DFT results

At the DFT (PBEsol) level, the band of the antisymmetric N-H stretch of weakly hydrogen-bonded NH2 bonded to Al (4 modes per cell) at the reacting site before the step N-H* + Hf(NMe2)4 → N-Hf(NMe2)3* + HNMe2 on (10-10) surface of AlN with one NH2 group bonded to each outermost aluminum and one hydrogen atom to each outermost nitrogen (simulation cell of 0.9 nm²) (remark: not checked against measurements) shows an infrared intensity (per cell, field normal to the surface) of 3.1 km/mol.
According to PBEsol ΔSCF on r2SCAN+rVV10 geometries, an F atom (in F5Mo; bonded to Mo) of reacted MoF6 (split into F5Mo (on Co) and F (on Co)) on Co(0001) (clean surface) (adsorption density 1.19 nm⁻²) (remark: not checked against measurements; other products may be lower) has a core-level F 1s binding-energy shift (relative to F bonded to Mo in gaseous MoF6, after adding the adsorbate-free surface's work function) of -4.30 eV.
At the rev-vdW-DF2 level, the reaction Al(N(CH3)2)3* + TiCl4* → Al(N(CH3)2)3Cl* + TiCl3* on Al-terminated Al3Ti(110) (remark: this method missed its lab check) shows an activation barrier from the separately adsorbed reactants of 1.27 eV.
According to transition-state theory on ωB97M-V//r2SCAN+rVV10, H2 adsorbed on a full inhibitor layer of acetic acid (bound by AcOH + OH* → C2H3O2* + H2O; 3.9 per nm²) on OH-terminated amorphous Ta2O5 (4.7 OH nm⁻²) (supercell area of 1.27 nm²) (remark: r2SCAN+rVV10 missed its lab check on layers' densities and losses; one patch of a glass that a learned potential made; the reference surface relaxed to a lower form; the slab has a lower form) has a Arrhenius activation energy of molecular desorption (250 °C) of 0.01 eV, a log10 of the rate constant of molecular desorption in s⁻¹ (150 °C) of 12.7, a log10 of the rate constant of molecular desorption in s⁻¹ (250 °C) of 12.7, a log10 of the rate constant of molecular desorption in s⁻¹ (350 °C) of 12.7 and a log10 of the rate constant of molecular desorption in s⁻¹ (450 °C) of 12.7.
At the r2SCAN+rVV10 level, one Sc atom on free-standing graphene with a divacancy whose 4 rim atoms are replaced by O (where it lands) (remark: the spin state depends on the k-mesh) shows a Hirshfeld moment of Sc of 0.00 μB and a net spin moment of 0 μB.
At the r2SCAN meta-GGA level, the oxygen–oxygen complex (O_{i}–O_{i}) in beta-trisilicon tetranitride (defect charge 0, N site with CN = 3, host d(N–Si) = 1.73–1.74 Å) (remark: such values missed their lab check) shows an initial-state N 1s binding-energy shift from the perfect crystal (one atom 3.5 Å from the defect's centre) of -0.36 eV, an initial-state N 1s binding-energy shift from the perfect crystal (one atom 3.6 Å from the defect's centre) of -0.20 eV, an initial-state Si 2p binding-energy shift from the perfect crystal (one atom 3.6 Å from the defect's centre) of 0.22 eV, an initial-state Si 2p binding-energy shift from the perfect crystal (one atom 4.0 Å from the defect's centre) of 0.57 eV and an initial-state N 1s binding-energy shift from the perfect crystal (one atom 4.5 Å from the defect's centre) of 0.48 eV.
At the DD-RSH-CAM level, Bi on Al's site in alpha-Al2O3 in R-3c (remark: a charge may not be stable) shows an emission width at 300 K (electron capture at charge +1) of 0.85 eV.
According to ωB97X-D3(BJ), gaseous AlMe2(SiMe3)⁺ (doublet, cation of: dimethyl(trimethylsilyl)aluminium) has a Al-C distance (center to ligand) of 1.926 Å, a Al-Si distance of 2.683 Å, a C-Al-C angle of 144 degrees and a C-Al-Si angle of 108 degrees.